DFT results

Compound	Space group	System	Theory	Remark	Result
Cu2HgSiS4	Pmn21	Sb substituting for S (site 3 of 3), 1 in 16	GGA-PBEsol	-	net spin moment of the cell 0.926 μB; largest spin moment on one atom 0.147 μB
Sn2CN2O	Pccn, no. 56	substitutional Br impurity at the O site, 1 in 8	r²SCAN	-	substitution energy 3.66 eV
CuZnRu2Sc8	I4/mmm, no. 139	-	r²SCAN	-	density of states within about 0.4 eV of the Fermi level 0.881 states/eV per atom; energy of mixing from Sc4RuZn and Sc4RuCu in the P4/mmm structure 5.566 meV/atom
Cu3Au-type Ir3V	-	-	HSE	-	density of states within about 0.4 eV of the Fermi level 0.356 states/eV per atom
ZnCoIr2(110) slab	P4mm, no. 99	3.8 Å film	GGA-PBEsol	-	density of states within about 0.2 eV of the Fermi level 1.514 states/eV per atom; spin polarisation near the Fermi level -21.26 %; largest spin moment on one atom 1.631 μB
Al4Ta2Zr	I4/mmm, no. 139	neutral Ta-site vacancy, 28-atom cell	DFT-LDA	-	density of states within about 0.4 eV of the Fermi level 0.531 states/eV per atom
1T-PtS2	P-3m1, no. 164	substitutional Si impurity at the S site, 1 in 18	r²SCAN+D3(BJ)	doubtful: the k-mesh, or the interpolation on it, may be too coarse	lattice constant c 4.831 Å; change in volume per atom -5.624 %
AsP3	Pm	sheet, 3 layers	HSE12	-	calculated band gap 1.65 eV
tetragonal zircon VBiO4	I41/amd, no. 141	substitutional Ti impurity at the vanadium site, 1 in 6	HLE17	-	calculated widest gap near the Fermi level 2.411 eV; calculated gap between filled and empty levels 0.000 eV
CuK2O2	I4/mmm, no. 139	-	DFT-LDA	-	density of states within about 0.2 eV of the Fermi level 0.795 states/eV per atom; spin polarisation near the Fermi level -99.99 %; largest spin moment on one atom 0.360 μB
Ga5Co4Ca2Ge	P1, no. 1	far pair	r²SCAN	-	density of states within about 0.4 eV of the Fermi level 0.596 states/eV per atom; interaction energy of the pair (negative for attraction) -0.158 eV
RuNi	P3m1	(11-20) surface, 6.6 Å film	HISS	-	work function 4.41 eV